{"formula": "UAsTe", "sg": "No. 129", "case": "Bi_Te defect, site fraction 1/8", "xc": "rVV10", "remark": "doubtful: it includes the strain energy of another functional's geometry", "energy of substitution [eV]": 1.47}